[r2SCAN] Pt5Ag3 in Amm2: formation enthalpy = 0.0 eV/atom
[LDA] NiAs-type NbS in P6_3/mmc, under 7.5 GPa pressure: theoretical E_gap = 0.0 eV
[PBEsol] MgB4 in Pnma: hole conductivity effective mass (directional harmonic mean) = 0.268 m_e
[rVV10] Al2TeSe4 in C2/m: electron effective mass = 0.24 m_e
[PBEsol] CdMg4S3Te2 in Imm2: hole conductivity effective mass (directional harmonic mean) = 0.579 m_e
[PBEsol] Sr2Al2Se5 in Ima2: average volume per atom = 26 Å³/atom
[LDA] CaNiO in P42/mmc, on the lattice of CaNiN: largest local spin magnetic moment μ_spin = 0.000 μ_B, VRH Poisson's ratio = 0.299, v_L (polycrystal) = 6.399 km s⁻¹, transverse sound velocity v_t of the polycrystalline aggregate = 3.429 km s⁻¹, Θ_D (elastic) = 473.8 K
[r2SCAN] Ta5Mn in Cmmm, -4.5% biaxial strain in the (001) plane: average DOS within approximately ±0.2 eV of the Fermi level = 0.935 states/eV per atom, strain energy E_s = 70.08 meV per atom, mean biaxial stress (tension positive) = -15.54 GPa
[r2SCAN] TiNbMo14 in Cmmm, +3% uniaxial strain along [001]: average volume per atom = 16 Å³/atom
[SOGGA] Ba2LuRuO6 in Fm-3m, started as Fm-3m: magnetic moment = 0.3 μ_B/atom
[r2SCAN] MgNi2Te3 in P6322, +0.8% biaxial strain in the (0001) plane: theoretical E_gap = 0.0 eV
[OFR2] Au4Ag4Si in I4/mmm (remark: doubtful: it includes the strain energy of another functional's geometry): formation enthalpy = 0.0 eV/atom
[HSE06] NiAs-type MgTe in P63/mmc, +2% uniaxial strain along [11-20]: theoretical E_gap = 1.4 eV [measured: unstrained MgTe (phase not stated): band gap 3.6 eV]
[HSE06] GdNb2Al4 in I4/mmm: average DOS within approximately ±0.2 eV of the Fermi level = 0.447 states/eV per atom, spin polarization P close to the Fermi level = -0.41 %, largest local spin magnetic moment μ_spin = 7.112 μ_B
[PBEsol] LaCoRhPt3 in Imma (remark: not the ground state; doubtful: two programs disagree under PBEsol): largest local spin magnetic moment μ_spin = 1.248 μ_B
[PBEsol] MnFe2Pt2Pd5 in P4mm, -2.4% biaxial strain in the (001) plane, other dimensions held: average distance from each atom to its closest neighbor = 2.603 angstrom, shortest Fe–neighbor distance in the first coordination shell = 2.572 angstrom, distance from Fe to its farthest first-shell neighbor = 2.671 angstrom
[PBEsol] ZrAgGe in P4/nmm: average volume per atom = 18 Å³/atom
[r2SCAN+D3(BJ)] W2SSe3 in P3m1: a-axis length = 3.265 angstrom, cell parameter along the c axis = 12.90 angstrom, ρ = 8.874 g cm⁻³, average distance from each atom to its closest neighbor = 2.490 angstrom
[PBE0-1/3] C4H5IN2O in P-1, under 8 GPa pressure: theoretical E_gap = 5.6 eV
[r2SCAN0] TaNbO5 in Cm: theoretical E_gap = 5.5 eV
[optPBE-vdW] SiP2O6F2 in P-3 (remark: doubtful: it includes the strain energy of another functional's geometry): formation enthalpy = -2.5 eV/atom
[GW (G0W0 from r2SCAN)] Ba2HgAs2 in Cmc21, -2.4% biaxial strain in the (001) plane: theoretical E_gap = 0.5 eV
[BEEF-vdW] Mg2Ni2Al in Immm, +4.5% shear, axes [001] and [100]: average DOS within approximately ±0.2 eV of the Fermi level = 0.452 states/eV per atom, strain energy E_s = 3.984 meV per atom, τ_shear = 1.831 GPa
[LDA] NiAs-type VS, under 5 GPa pressure: average DOS within approximately ±0.2 eV of the Fermi level = 0.732 states/eV per atom, mean magnitude of the group velocity on the Fermi surface = 3.695 10⁵ m/s